First-principles data

CaInB$_2$O$_6$ (R$\bar{3}$), silicon dopant on an indium site (Si$_{\mathrm{In}}$), site fraction 1/4; PBEsol; density of states within about 0.4 eV of the Fermi energy 0.472 states/eV per atom